Calculated properties

| Compound | Space group | Case | Functional | a* − b* |
|---|---|---|---|---|
| monoclinic Sc<sub>6</sub>GeSe<sub>5</sub> | C2/m, monoclinic | - | DFT-r2SCAN | -2.6 |
| tetragonal MoNi<sub>8</sub> | I4/mmm, tetragonal | - | r²SCAN+rVV10 | -1.7 |
| tetragonal Zr<sub>5</sub>AlSn<sub>2</sub> | I4/mcm, tetragonal | wavelength: 633, thickness: 10 | DFT-PBEsol | -0.9 |
| trigonal V<sub>2</sub>Mn<sub>3</sub>Ga | P-3m1, trigonal | - | DFT-r2SCAN | -1.2 |
| orthorhombic Ti<sub>2</sub>ZnO | Cmcm, orthorhombic | - | DFT-r2SCAN | -0.4 |
| tetragonal BaCdGa<sub>3</sub> | I-4m2, tetragonal | - | DFT-r2SCAN | 0.4 |
| monoclinic Hf<sub>2</sub>CuGa<sub>3</sub> | Cm, monoclinic | - | DFT-r2SCAN | 3.7 |
| tetragonal Fe<sub>6</sub>Ga<sub>2</sub>C | P4/mmm, tetragonal | - | DFT-r2SCAN | -1.6 |
| orthorhombic RhCuGa<sub>2</sub> | Cmme, orthorhombic | - | DFT-r2SCAN | 1.2 |
| hexagonal Lu<sub>3</sub>PtAl<sub>3</sub>Ge<sub>2</sub> | P-62m, hexagonal | - | r²SCAN+rVV10 | 1.1 |
| trigonal Ti<sub>6</sub>Ga<sub>2</sub>C | P-3m1, trigonal | - | DFT-r2SCAN | 0.7 |
| orthorhombic YNiGeSi | Cmcm, orthorhombic | - | DFT-r2SCAN | -2.0 |
| tetragonal Fe<sub>6</sub>CoSi | P4/mmm, tetragonal | - | DFT-r2SCAN | -4.4 |
| YHfN | P-6m2 | - | DFT-r2SCAN | -9.6 |
| trigonal Cr<sub>2</sub>Mn<sub>3</sub>Ga | P-3m1, trigonal | - | DFT-r2SCAN | 13.3 |
| HgSnS | Cmme | - | r²SCAN+rVV10 | 3.2 |
| orthorhombic Sc<sub>3</sub>Ge<sub>4</sub> | Cmcm, orthorhombic | wavelength: 633, thickness: 10 | DFT-PBEsol | 2.1 |
| rhombohedral Ni<sub>3</sub>InSnSe<sub>2</sub> | R-3m, rhombohedral | wavelength: 633, thickness: 10 | DFT-PBEsol | -4.5 |
| monoclinic Sc<sub>4</sub>GaTe<sub>3</sub> | P2/c, monoclinic | - | r²SCAN+rVV10 | -2.5 |
| D019 Ti<sub>3</sub>In | P6<sub>3</sub>/mmc, hexagonal | - | DFT-r2SCAN | 1.5 |
| FeCo5Ga4 | R-3m | wavelength: 633, thickness: 10 | DFT-r2SCAN | -12.1 |
| tetragonal MgNiIn<sub>4</sub> | I4/mcm, tetragonal | - | r²SCAN+rVV10 | 1.2 |
| trigonal Y<sub>3</sub>Zr<sub>2</sub>N<sub>4</sub> | P-3m1, trigonal | wavelength: 633, thickness: 10 | DFT-PBEsol | -42.9 |
| cubic ScTiRu<sub>2</sub> | Fm-3m, cubic | - | DFT-r2SCAN | 1.7 |